Simulation summary

With DFT (PBEsol), we obtain for HfPd4Al3 [R-3m] an electronic DOS in a window of about ±0.4 eV centered on the Fermi energy of 0.454 states/eV per atom.
With DFT (PBEsol), we obtain for ZrSn3S6Te2 [Cm] an electronic DOS in a window of about ±0.4 eV centered on the Fermi energy of 0.212 states/eV per atom.